Computed values

compound	symmetry	theory	remark	energy of mixing from Mn2B and Co2B in the I4/mcm structure [meV/atom]
CoMn₃B₂	Fmm2	DFT (r2SCAN)	doubtful: the cell and its end members may not have kept one structure	-86.31
Co₃MnB₂	Fmm2	SevenNet-0 (machine-learned potential)	doubtful: the cell and its end members may not have kept one structure	8.352